Simulation summary

| Crystal | Space group | Method | E_form [eV atom⁻¹] |
|---|---|---|---|
| MgPtO3 | R3c | r²SCAN | -1.57 |
| LaPdIn5 | P4/mmm | r2SCAN+rVV10 | -0.57 |
| SrCd2Cl6 | Pbcn | r2SCAN+rVV10 | -1.91 |
| Hf2Zr2C3 | C2/m | r²SCAN | -0.95 |